Calculated properties

| compound | symmetry | system | method | remark | result |
|---|---|---|---|---|---|
| reaction Ta(Cp)* → Ta* + (Cp)* on Si-terminated TaSi2(10-12) precovered with 15.7 Si per nm² | - | 1.53 nm² cell | RPBE//rev-vdW-DF2 | the surface itself rearranges; the layer has a lower arrangement that the search missed; the layer is metastable; DFT didn't follow the whole path | activation barrier from the adsorbed reactant 3.55 eV |
| borophosphosilicate glass (Si28B6P4O75, B:P:Si = 3:2:14) | - | reaction Si-O + HCl → Si-Cl + H-O of one molecule with one Si-O bond, at one 1.6 Å bond picked as typical, with the attacked Si bonded to 4 O, and the leaving O to 2 Si at an angle of 138° to the bond | transition-state theory on r2SCAN+rVV10 | not checked against measurements; the glass is a bond-switching model; rough, as the saddle's unstable mode wasn't resolved; the attacked bond doesn't fully break; no tunnelling or back reaction | log10 of the prefactor in s⁻¹ (including the zero-point term, 25 °C) 12.1; log10 of the rate constant in s⁻¹ (once the molecule is beside the bond, 400 °C) -3.0; log10 of the rate per bond in s⁻¹ (in equilibrium with the gas at 1 bar, 400 °C) -7.0; log10 of the prefactor in s⁻¹ (including the zero-point term, 400 °C) 12.0; log10 of the rate constant in s⁻¹ (once the molecule is beside the bond, 900 °C) 3.3; log10 of the rate per bond in s⁻¹ (in equilibrium with the gas at 1 bar, 900 °C) -1.8 |
| TiSi | Pnma | S migration by the interstitial mechanism | DFT-r2SCAN | not checked against measurements | migration barrier for diffusion in three dimensions (without zero-point energy) 2.24 eV; migration barrier for diffusion in three dimensions (with zero-point energy) 2.22 eV |
| rutile GeO2 | P42/mnm | Al on Ge's site next to N on O's site, charge +1, spin 1/2, about C1 symmetry, nucleus: O with 3 Ge at 1.88 to 1.92 Å, 2.98 Å from the atom with the most spin | r2SCAN on HSE06 geometries | this charge is never the stable one | quadrupole coupling eQVzz/h of ¹⁷O 7.83 MHz; net spin on the atom (in its Voronoi cell) 0.010 electrons |
| CH3CHOH adsorbed on the Ru(0001) surface with 1.9 preadsorbed Cp ligands per nm² | - | 1.59 nm² cell | rev-vdW-DF2 | this method missed its lab check on clean surfaces | formation energy (against CH4(g), H2O(g) and H2(g)) 1.45 eV |
| an extra O atom in amorphous W39Si23N38 | - | in one cell, at the highest saddle of the easiest endless path, with nearby atoms Si 1.78, Si 1.89, W 2.44 Å away, without zero-point energy | RPBE on rescaled r2SCAN geometries | not checked against measurements; for H in metallic glasses such barriers are mostly above the measured ones; a learned potential made the glass | activation energy of permeation (per atom, from triplet O2 gas) -0.32 eV; activation energy of diffusion 3.39 eV |
| Gd-doped monoclinic Hf0.75Zr0.25O2 (P21/c) with Gd on 12.5% of cation sites and charge-compensating vacancies on 3.12% of O sites | - | stress-free, one quasi-random Hf21Zr7Gd4O62 cell | r2SCAN+rVV10 | not checked against measurements | mean optical permittivity 4.55 |
| W(NtBu)2(NMe2)2 adsorbed on fluorinated rutile TiO2(110), with 5.2 terminal F and 5.2 bridging F per nm² | - | coverage 0.65 per nm², intact | RPBE-D3//r2SCAN+rVV10 | not checked against measurements; its spin isn't that in which it was relaxed; the gap nearly closes, so it's sensitive to the cell and method; depends on the slab's thickness; the surface is metastable, as it has a lower form | adsorption energy (negative if bound) -1.26 eV |
| pristine α-Al2O3(0001) | - | surface Al atom (bonded to 3 O, and to S of the adsorbate; 0.4 Å above the adsorbate-free surface's top heavy atom) beside adsorbed atomic S, coverage 0.73 per nm² | r2SCAN ΔSCF on r2SCAN+rVV10 geometries | its lab check passed, but had no case like this; its calibration, in a metal, may not carry over | core-level Al 2p3/2 binding energy (from the vacuum level of the adsorbate-free surface, calibrated to one measured line) 78.82 eV |
| the aqueous cleavage of the Si-Ge bond of SiH2-Ge on an edge of a ten-atom cage cut from silicon and capped with H, as on a (100) face, with Si elsewhere (a cluster model of SiGe) by HF2⁻ | - | 3 further explicit waters, etchant at 1 mol/L, associative path | r2SCAN-D4/SMD//B3LYP-D4 | this method missed its lab check; the change with temperature is unreliable; rough, as its top isn't a saddle; ωB97M-V's barriers for Ge and SiGe are far above those from measured etch rates | log10 of the Eyring rate per bond in s⁻¹ (80 °C, 1 mol/L of etchant) 0.5 |
| reduced-density amorphous InGaZnO4 (ρ = 5.24 g cm⁻³) | - | O atom (neighbours Ga at 1.83 Å (which has 4 O), Ga at 1.83 Å (4 O), In at 2.28 Å (6 O)), defect-free, quenched sample 7, 1 eV broadening, energy scale calibrated to ZnO's measured peak | LAK with a full core hole on r2SCAN geometries | such values missed their lab check; a learned potential made the glass | onset of the O K-edge absorption (where the cross-section reaches 0.25 Mb) 532.00 eV; centroid of the O K-edge absorption (over 528 to 548 eV) 538.76 eV; peak energy of the O K-edge absorption (1st of 3 peaks) 534.6 eV; peak energy of the O K-edge absorption (2nd of 3 peaks) 538.8 eV; peak energy of the O K-edge absorption (3rd of 3 peaks) 543.1 eV |
| F-Si(100) surface (2×1, 1 F on each dimer atom) | - | etch step (*Si)2SnF2 → the surface without it + SnF2(g) (SnF2 leaving; once the site has reacted with 1 F2; Sn in place of the reacting Si atom), 1.18 nm² cell | HSE06-D3(BJ)//r2SCAN+rVV10 | not checked against measurements; the product is barely a minimum | reaction energy (to the adsorbed products, before desorption) 1.39 eV |
| one adsorbed Al atom on an Ir(110) substrate | - | - | transition-state theory on r2SCAN+rVV10 with PBEsol's prefactor | this method missed its lab check on barriers; the program warned about an electronic state; the slab's magnetism may be an artefact | rate per path of hopping in the second easiest direction (25 °C) 1.1e-10 s⁻¹; rate per path of hopping in the second easiest direction (100 °C) 3.7e-06 s⁻¹; rate per path of hopping in the second easiest direction (250 °C) 0.55 s⁻¹; rate per path of hopping in the second easiest direction (400 °C) 410 s⁻¹ |
| gas-phase dissociative ionization e⁻ + TeMePh → TePh + CH3⁺ + 2 e⁻ | - | - | r2SCAN-D4//ωB97X-D3(BJ) | not checked against measurements | thermochemical threshold energy at 0 K 12.13 eV |
| glassy GeSe2 | - | one Xe atom, at one cell's lowest site, centred 1.84 Å from the nearest atom of the undisturbed glass, closest contact Xe to Se 3.60 Å | r2SCAN on r2SCAN+rVV10 geometries | not checked against measurements; a learned potential made the glass; counted from a lower form of the glass | solution energy (from the free gas, negative if bound) 0.20 eV |
| TaB2 | P6/mmm | indium replacing boron | DFT-r2SCAN | - | Bader charge of In -0.39 e; magnetic moment of In 0 μB; relaxation volume 19.8 Å³; shortest In-B distance 2.08 Å; shortest In-Ta distance 2.64 Å |